DFT results

According to r²SCAN+D3(BJ)-ATM, a rhombohedral Ag₂Cu₄Al(112̄0) slab in R3m (5.5 Å film) has a WF of 4.17 eV.
At the HSE06 hybrid DFT level, a hexagonal Ca₂Ag(101̄0) slab in P6̄2m (14.1 Å film) shows a WF of 2.69 eV.
At the r²SCAN+SOC level, an AuCu I(101) slab (15.5 Å film) shows a WF of 5.01 eV.
According to r2SCAN meta-GGA, the (110) surface of YbAu2 in I4/mmm (5.2 Å film) has a WF of 3.30 eV.
According to DFT (PBEsol), an orthorhombic Pd₂PtGe₂(010) slab in Cmc2₁ (20.4 Å film) has a WF of 4.64 eV.
At the r2SCAN meta-GGA level, a tetragonal Sr₂CoOsO₆(100) slab in I4/m (11.0 Å film) (remark: doubtful) shows a WF of 4.65 eV.
According to DFT (PBEsol), a slab model of the (001) surface of Au₂Ga₅ (about 10 Å thick (on the ordered crystal's own axes), with Cu for the outermost Au) has a WF of 4.25 eV.
According to HSE06 hybrid DFT, a hexagonal Ru₃Ir(112̄0) slab in P6̄m2 (8.1 Å film) has a WF of 4.46 eV.